{"compound": "Pd2 Pt1 Sc4 Zn1", "space_group": "C2/m, no. 12", "method": "DFT-PBEsol", "average DOS within approximately ±0.4 eV of the Fermi level [states/eV per atom]": 0.745}